Calculated properties

r²SCAN+rVV10//rev-vdW-DF2 gives the HCOOH* → HCOO* + H* step on iridium(111) carrying 2.5 preadsorbed N,N'-dimethylacetamidinate (Me-amd) ligands per nm² (1.61 nm² cell, Me-amd: N,N'-dimethylacetamidinate) (remark: the same calculation in rev-vdW-DF2 missed its lab check on clean surfaces' barriers; the barrier may be too high, as the path starts above the reactants' lowest state; any barrier to entering the layer is left out) an energy of the transition state relative to the gas-phase reactant of -0.65 eV. optB88-vdW//rev-vdW-DF2 gives the elementary step Ru(C2H5)Cp(CO)2* → Ru(C2H4)Cp(CO)2* + H* on the Ru(0001) surface precovered with 3.1 C$_2$H$_5$ species per nm² (1.59 nm² cell) (remark: the same calculation in rev-vdW-DF2 missed its lab check on clean surfaces' barriers; the barrier may be too high, as the path starts above the reactants' lowest state; any barrier to entering the layer is left out) an energy of the transition state relative to the gas-phase reactant of -1.68 eV. rev-vdW-DF2 predicts that the dissociation of adsorbed SiI$_4$ into adsorbed SiI$_3$ and I on Ni/Si-terminated NiSi(010) (b < a < c setting) (remark: this method missed its lab check; it probably has a faster way to split; an earlier saddle may be higher; a reactant or product has no intact minimum) has an energy of the transition state relative to the gas-phase reactant of -2.75 eV. rev-vdW-DF2 predicts that the elementary step WCl$_5$* → WCl$_4$* + Cl* on the Si termination of tetragonal WSi$_2$(112) at 5.6 nm⁻² I precoverage (1.24 nm² cell) (remark: this method missed its lab check on clean surfaces' barriers; the layer has a lower arrangement that the search missed; the surface itself rearranges; the layer rearranges into a higher form than its reference, and a lower one may exist; may include a further rebuilding of the surface; any barrier to entering the layer is left out) has an energy of the transition state relative to the gas-phase reactant of -0.30 eV.